Computed values

Fe5Ni2 (C2/m), (100) surface, 12.2 Å film / DFT-PBEsol / specific surface energy: 2.7 J m-2